| Compound | Symmetry | Case | Theory | Remark | Result | observed |
|---|---|---|---|---|---|---|
| 4H-SiC | - | Cl(C) center (site 1 of 2), 1 in every 16 substituted | HSE06 | doubtful: it includes the strain energy of another functional's geometry | substitution energy E_sub 5.3 eV | - |
| D022 VPt3 | I4/mmm, No. 139 | - | HISS | - | near-Fermi-level density of states (DOS, window half-width ≈ 0.4 eV) 0.481 states/eV per atom; spin polarisation near the Fermi level 43.69 %; maximum spin magnetic moment on a single atom 2.066 μ_B | VPt3 (phase not stated): ordered moment 1 μB (for V, 1.7 K, atomically ordered) |
| Cd4ZnTe5 | Cm | neutral Cd vacancy (site 1 of 4), 30-atom cell, from the pure elements | PBEsol | doubtful | defect formation enthalpy ΔHf 2.3 eV | - |
| orthorhombic Hf3RhCo2 | Cmmm, No. 65 | (100) slab, 4.5 Å thick film | SevenNet-l3i5 (machine-learned potential) | - | γ_surf 1.2 J/m² | - |